Fr2NiH4 (I4/mmm) was studied in DFT-HSE06, where its compression modulus equals 12 GPa. In₆TeSe₂S₃ (P3m1) was studied in DFT-r2SCAN (remark: doubtful: it includes the strain energy of another functional's geometry), where its E_f equals -0.63 eV/atom. Within DFT-r2SCAN, cubic double perovskite barium ferromolybdate is found to have an E_f of -2.63 eV/atom. Within DFT-r2SCAN, Nb2SSeTe2 (P3m1) (P3m1 order with 20% unlike pairs) is found to have a density of states within about 0.4 eV of the Fermi energy of 0.705 states/eV per atom. Nb8CuNi3Pt12 (R-3m) was studied in DFT-PBEsol, where its E_f equals -0.34 eV/atom. Fe₂BaSi (P6₃/mmc) was studied in DFT-PBEsol (remark: doubtful), where its density of states within about 0.2 eV of the Fermi energy equals 0.788 states/eV per atom. Within DFT-HSE06, W₅Nb₄ (I4/mmm) (+3.6% uniaxial deformation along [110]) is found to have a theoretical VBM–CBM gap of 0.00 eV. GaTiMoC (P-3m1) was studied in PET-OMat-S (machine-learned potential), where its compression modulus equals 158 GPa. In the lab, Si0.5Ge0.5 (alloy, amorphous) shows an optical gap of 1.43 eV (film, hydrogenated a-Si,Ge:H, about 50 at.% Ge, magnetron sputtered, Tauc plot). Within DFT-r2SCAN, zinc blende Si₀.₅Ge₀.₅ (F-43m) (-1.2% uniaxial deformation along [001]) is found to have a theoretical VBM–CBM gap of 0.59 eV. Zr₆HfSc (P-6m2) was studied in DFT-r2SCAN, where its theoretical VBM–CBM gap equals 0.00 eV. In₃ZnHf₄ (I4/mmm) was studied in DFT-r2SCAN, where its mean atomic volume equals 20.4 Å³/atom. AlNb₈ (I4/mmm) (constrained to the Nb₈In lattice) was studied in r²SCAN+SOC, where its density of states within about 0.2 eV of the Fermi energy equals 1.081 states/eV per atom.